[RPBE] copper cluster containing 3 atoms, supported on tungsten(110), lowest-energy structure found, unreacted with the surface (remark: the same calculation in r2SCAN+rVV10 missed its lab check): binding energy per atom against isolated adatoms (positive if bound) = 0.10 eV, energy to detach one atom as an isolated adatom = 0.17 eV, energy per atom relative to the bulk metal = -0.13 eV, binding energy per atom against free atoms (positive if bound) = 3.17 eV
[PBEsol ΔSCF on r²SCAN geometries] zinc-blende SiGe in No. 216, P–H complex (P_Ge–H_i), an ordered alloy, charge 0, atom: Si with 1 H at 1.53 Å, 3 Ge at 2.37 Å and 1 P at 3.05 Å, 1.5 Å from the defect (remark: such values missed their lab check; one k-point can split like atoms by about 0.3 eV; the frozen core may make Si's shifts 10 to 20% too large; it gave Si-H's shift the wrong sign): core-level Si 2p binding-energy shift (relative to the perfect crystal) = -0.21 eV
[HSE06 on r²SCAN+rVV10 geometries] α-PbO2-type TiO2 with 2 Sc for Ti and 1 W for Ti in 8 formula units, lowest arrangement found, stress-free, space group P1 (remark: not checked against measurements; the α-PbO2-type cell's phonons weren't tested): calculated band gap = 4.18 eV
[harmonic transition-state theory on optB88-vdW//rev-vdW-DF2] SiCl2I2* → SiClI2* + Cl* on the Mo/Si-terminated (110) surface of tetragonal MoSi2 (remark: the same calculation in rev-vdW-DF2 missed its lab check on barriers): log10 of the forward rate constant in s⁻¹ (200 °C) = 9.6, log10 of the forward rate constant in s⁻¹ (300 °C) = 10.2, log10 of the forward rate constant in s⁻¹ (400 °C) = 10.5, log10 of the backward rate constant in s⁻¹ (300 °C, per site at unit coverages) = 3.3, log10 of the reaction probability per collision from the gas (300 °C) = 0.0
[PBEsol on r²SCAN+rVV10 geometries] T-phase (P42/nmc) ZrO2 (112) film with 3 layers of metal ions and vacuum on both sides, indices in the a, b, c = 3.6, 3.6, 5.2 Å setting, adsorbate-free, no symmetry breaking allowed (remark: not checked against measurements; keeps its phase only while its symmetry is held): surface energy (mean of both faces) = 1.71 J/m², energy relative to the bulk monoclinic (P21/c) phase = 1391.8 meV per cation, magnitude of the difference between its faces' vacuum levels = 0.00 eV
[rev-vdW-DF2//r²SCAN+rVV10] bare Cu(111) slab, reaction MoO2Br2 → MoO2Br* + Br*, A = 0.88 nm² per cell (remark: r2SCAN+rVV10 missed its lab check on barriers; a structure isn't fully relaxed; an unconfirmed saddle): transition-state energy (relative to the separated reactants) = -1.13 eV
[r²SCAN+rVV10 on rescaled rev-vdW-DF2 geometries] subsurface interstitial C under the Al/Ni-terminated NiAl(110) surface, 1.4 C atoms/nm², most stable site up to 2.15 Å deep (remark: the same calculation in rev-vdW-DF2 missed its lab check on pure metals): absorption energy (C taken from gaseous CH4 minus 2 H2, negative if exothermic) = 3.22 eV, energy relative to C on the surface = 1.03 eV
[transition-state theory on rev-vdW-DF2//r²SCAN+rVV10] amorphous Si2N2O with surface coverages of 1.7 nm⁻² for NH2, 3.4 nm⁻² for OH and 3.4 nm⁻² for NH, reaction O-H* + SiH3Me → O-SiH2Me* + H2 (SiH3Me = methylsilane), 1.18 nm² surface unit cell, gas-phase pressure of 10 Pa (remark: this method missed its lab check on sticking probabilities; its edge-sharing tetrahedra may be unusually reactive; one patch of a glass that a learned potential made; the slab has a lower form): log10 of the net rate per site in s⁻¹, ignoring competing reactions (150 °C) = -10.7, log10 of the net rate per site in s⁻¹, ignoring competing reactions (250 °C) = -8.6, log10 of the net rate per site in s⁻¹, ignoring competing reactions (350 °C) = -7.1, log10 of the net rate per site in s⁻¹, ignoring competing reactions (450 °C) = -6.0
[r²SCAN+rVV10] SiO2(101) (α-cristobalite, 4.9 single silanols/nm²), gain peak (mostly the O-H stretch of hydrogen-bonded OH bonded to Si; the higher in wavenumber of 2 such) in the infrared difference spectrum (after less before, reacting groups only, field normal to the surface, 20 cm-1 line width) of the step O-SiH2I* + H2O → O-SiH2(OH)* + HI (earlier: SiH2I2 binds at O-H and loses I as HI), in-plane cell area of 1.6 nm² (remark: such values missed their lab check in r2SCAN+rVV10; the product may have lower forms): harmonic wavenumber = 3611 cm-1
[HSE06 on r²SCAN geometries] low-density amorphous InGaZnO4 (4.75 g/cm³), O atom (bonded to 2 In, 1 Ga and 1 Zn; 3.53 Å from the defect) at an O vacancy (charge +2; the missing O was bonded to 3 In and 1 Ga; nearest metals In at 2.4 Å, In at 2.6 Å, Ga at 2.7 Å, In at 3.0 Å and Zn at 3.6 Å) (remark: such values missed their lab check; a learned potential made the glass; the structure isn't a minimum in HSE06; includes a lasting rearrangement of the glass): quadrupole coupling C_Q of ¹⁷O = 1.78 MHz
[TASK] fluorite-type platinum dialuminide (remark: not checked against measurements): Fermi surface area summed over both spins = 37.2 Å⁻², mean Fermi velocity = 11.8 ×10⁵ m/s, density of states at the Fermi level = 0.354 states/(eV atom)
[ωB97M-V//r²SCAN+rVV10] hydroxylated (0001) surface of α-Al2O3 with a bridging OH density of 15.3 nm⁻², reaction O-H* + SiCl4 → O-SiCl3* + HCl (first ligand exchange), A = 1.37 nm² per surface cell (remark: not checked against measurements): adsorption energy before reaction (negative if bound) = -0.49 eV, reaction energy (from the separated reactants to the separated products) = -0.44 eV, reaction energy (from the separated reactants to the separated products, at the best site found) = -0.59 eV
[PBEsol on HSE06 geometries] wurtzite gallium(III) nitride, Li atom occupying a Ga lattice site (LiGa), defect charge 0, total spin 1, approximate point group Cs: net spin on all the Ga atoms = 0.01 electrons, net spin on all the Li atoms = 0.04 electrons, net spin on all the N atoms = 1.96 electrons
[LAK on r²SCAN geometries] amorphous InGaZnO_x (In/Ga/Zn molar ratio 1/3/6), O atom (bonded to 1 Ga and 2 Zn; 3.14 Å from the defect) at an O vacancy (charge +2; the missing O was bonded to 1 Ga and 3 Zn; nearest metals Ga at 2.1 Å, Zn at 2.4 Å, Zn at 2.4 Å, Zn at 2.6 Å and Zn at 2.9 Å) (remark: such values missed their lab check; a learned potential made the glass; includes a lasting rearrangement of the glass): quadrupole coupling C_Q of ¹⁷O = 4.65 MHz
[r²SCAN ΔSCF] amorphous InGaZnO_x (In/Ga/Zn molar ratio 2/1/1), O atom (neighbours Ga at 1.88 Å (which has 4 O), In at 2.12 Å (5 O), In at 2.27 Å (6 O), In at 2.51 Å (5 O); 2.84 Å from the defect) at an O vacancy holding one H (charge +1; as H on metal; the missing O was bonded to 3 In and 1 Ga; nearest metals In at 2.0 Å, Ga at 2.0 Å, In at 2.7 Å, In at 3.3 Å and Ga at 3.6 Å) (remark: not checked against measurements; a learned potential made the glass; without the cell's charged background, about 0.2 eV higher per unit of positive charge): core-level O 1s binding-energy shift (relative to its element's mean in the defect-free film) = 0.54 eV
[scalar-relativistic PBE0] an isolated pair of neutral Al and S atoms, lowest electronic state found, relative to the separate atoms (remark: not checked against measurements): interaction energy (0.9 Å apart) = 81.91 eV, interaction energy (1 Å apart) = 55.74 eV, interaction energy (1.1 Å apart) = 37.69 eV, interaction energy (1.2 Å apart) = 24.44 eV, interaction energy (1.3 Å apart) = 14.64 eV, interaction energy (1.4 Å apart) = 7.643 eV
[transition-state theory on rev-vdW-DF2//r²SCAN+rVV10] a-HfO2 with an OH site density of 6.7 sites/nm², reaction O-H* + BuCN → O-(BuCN·H)* (BuCN = pentanenitrile), 1.19 nm² surface unit cell, gas-phase pressure of 10 Pa (remark: this method missed its lab check on sticking probabilities; one patch of a glass that a learned potential made; the product can fall back, so it assumes a further step that takes 1 s): log10 of the net rate per site in s⁻¹, ignoring competing reactions (150 °C) = -7.1, log10 of the net rate per site in s⁻¹, ignoring competing reactions (250 °C) = -7.3, log10 of the net rate per site in s⁻¹, ignoring competing reactions (350 °C) = -8.6, log10 of the net rate per site in s⁻¹, ignoring competing reactions (450 °C) = -9.6
[DFT-HSE06] ZB indium(III) arsenide, Sn atom occupying an In lattice site (SnIn), Δμi = 0 for all elements, relative to the elemental phases (remark: not checked against measurements): formation energy with Fermi level in mid gap = 0.18 eV, most stable charge with Fermi level in mid gap = 1 e, formation energy with Fermi level at valence band top (charge +1) = -0.03 eV
[transition-state theory on rev-vdW-DF2//r²SCAN+rVV10] TiN(111) capped by 1 ML O in the next-layer N positions, with one in three O bearing H, reaction O-H* + HfCpCl3 → O-Hf(C5H5)Cl2* + HCl (HfCpCl3 = trichloro(cyclopentadienyl)hafnium), 0.93 nm² surface unit cell, gas-phase pressure of 10 Pa (remark: this method missed its lab check on sticking probabilities; a lower path may exist; other bonds change too): log10 of the net rate per site in s⁻¹, ignoring competing reactions (150 °C) = -2.2, log10 of the net rate per site in s⁻¹, ignoring competing reactions (250 °C) = -2.2, log10 of the net rate per site in s⁻¹, ignoring competing reactions (350 °C) = -2.2, log10 of the net rate per site in s⁻¹, ignoring competing reactions (450 °C) = -2.1
[B2GP-PLYP-D3(BJ)//ωB97X-D3(BJ)] dissociative electron attachment to gas-phase SnClI yielding SnI⁻ + Cl (remark: not checked against measurements): thermochemical threshold energy at 0 K = 2.36 eV
[PBEsol on rescaled r²SCAN geometries] titanium disilicide in No. 70, freestanding 1.98 nm thick membrane with (111) surface orientation, made, a < b < c, 32 atomic layers thick, both surfaces Si-terminated, cut 0.28 Å above the next Si plane (remark: not checked against measurements; partly reconstructed from the ideal cut): excess energy over the bulk crystal (0 K, surplus atoms referred to diamond Si) = 0.177 eV/atom, excess energy per nominal surface area (0 K, surplus atoms referred to diamond Si) = 2.03 J/m²
[scalar-relativistic r²SCAN] an isolated pair of neutral K and Re atoms, lowest electronic state found, classical scattering by the repulsive part of the potential, Re striking K at rest, by laboratory energy (remark: not checked against measurements): nuclear stopping cross section (at 576 eV) = 700 eV Å², nuclear stopping cross section (at 1729 eV) = 1310 eV Å², nuclear stopping cross section (at 5763 eV) = 2390 eV Å², nuclear stopping cross section (at 17288 eV) = 3730 eV Å²
[optB88-vdW//rev-vdW-DF2] CH3CH2CH2CH3* → CH3CH2CH2CH2* + H* on Co(0001) (remark: the same calculation in rev-vdW-DF2 missed its lab check): activation barrier from the adsorbed reactant = 0.98 eV, energy of the transition state relative to the gas-phase reactant = 0.43 eV
[DFT-r2SCAN] Ga-Zn-O in the amorphous phase (Ga:Zn at. ratio 1:2), O vacancy (charge +1; the missing O was bonded to 2 Ga and 2 Zn; nearest metals Ga at 1.7 Å, Zn at 2.4 Å, Zn at 2.7 Å, Ga at 2.9 Å and Zn at 3.3 Å) (remark: not checked against measurements; a learned potential made the glass; it may ionize in a larger cell; this form is never the stable one in HSE06): standard deviation of the whole ESR pattern from In, Ga and H hyperfine splittings = 143.0 mT, standard deviation of the whole ESR pattern from In, Ga and H hyperfine splittings (without the nucleus that adds most) = 1.6 mT, participation ratio of the spin (as a share of a cell of about 160 atoms) = 0.026
[DFT-PBEsol] tetragonal (P42/nmc) Hf0.5Zr0.5O2 with uncompensated vacancies on 1.56% of the O sites, clamped to the polar phase's (001) plane at -2% biaxial strain, in its own lowest orientation, one quasi-random Hf16Zr16O63 cell (remark: not checked against measurements): shortest edge of the pseudocubic cell = 4.934 Å, middle edge of the pseudocubic cell = 5.136 Å, longest edge of the pseudocubic cell = 5.185 Å
[DD-RSH-CAM] C in Fd-3m, Ca on C's site: transition level above valence band (+2/+1) = 1.07 eV, transition level below conduction band (+2/+1) = 4.49 eV, transition level above valence band (+1/0) = 1.78 eV, transition level below conduction band (+1/0) = 3.78 eV, transition level above valence band (0/-1) = 2.57 eV, transition level below conduction band (0/-1) = 2.98 eV
[B2GP-PLYP-D3(BJ)//ωB97X-D3(BJ)] gaseous Ru(OAc)2, name: bis(acetato)ruthenium (remark: not checked against measurements): vertical ionization energy = 8.08 eV, adiabatic ionization energy = 7.85 eV, vertical electron affinity = 1.10 eV, adiabatic electron affinity = 1.19 eV, anion vertical detachment energy = 1.30 eV
[RPBE//rev-vdW-DF2] the reaction CH2N* → HCN* + H* on Ru(10-11): activation barrier from the adsorbed reactant = 0.54 eV
[r²SCAN+rVV10//rev-vdW-DF2] the reaction 2 Ni(Me-amd)2(g) + SiH4(g) → Ni2Si(s) + 2 HMe-amd(g) + 2 CH3NCCH2(g) + 2 CH2NH(g) + 2 H2(g), HMe-amd: N,N'-dimethylacetamidine, Me-amd: N,N'-dimethylacetamidinate (remark: this method missed its lab check, putting depositions too far uphill): electronic reaction energy = 1.87 eV, reaction free energy with each gas at 1 bar (200 °C) = -2.11 eV, reaction free energy with each gas at 1 bar (300 °C) = -2.87 eV, reaction free energy with each gas at 1 bar (400 °C) = -3.62 eV
[optB88-vdW//r²SCAN+rVV10] amorphous Si3N4 bearing 4.3 fluorine atoms and 4.3 NH groups per square nanometer, reaction F* + BuSH → SBu* + HF (BuSH = butanethiol), A = 1.16 nm² per cell (remark: r2SCAN+rVV10 missed its lab check on barriers; its edge-sharing tetrahedra may be unusually reactive; one patch of a glass that a learned potential made; the slab has a lower form): activation barrier (from the adsorbed state) = 1.75 eV, transition-state energy (relative to the separated reactants) = 0.92 eV
[RPBE//rev-vdW-DF2] deposition of NbSi2(s) from NbBr5(g) and 13/2 SiH3Cl(g), releasing 5/4 SiBr4(g), 13/4 SiH2Cl2(g) and 13/2 H2(g) (remark: this method missed its lab check, putting depositions too far uphill): electronic reaction energy = -1.65 eV, reaction free energy with each gas at 1 bar (200 °C) = -3.31 eV, reaction free energy with each gas at 1 bar (300 °C) = -3.61 eV, reaction free energy with each gas at 1 bar (400 °C) = -3.92 eV
[DFT-r2SCAN] tetragonal (P42/nmc) ZrO2 doped with 6.25 at.% Ce (cation basis), in-plane lattice fixed to the polar phase's (111) plane at +2% biaxial strain, most stable orientation of this phase, one Zr30Ce2O64 special quasirandom structure (remark: not checked against measurements; the tetragonal cell is distorted, and is tetragonal only on average): shortest edge of the pseudocubic cell = 5.145 Å, middle edge of the pseudocubic cell = 5.149 Å, longest edge of the pseudocubic cell = 5.297 Å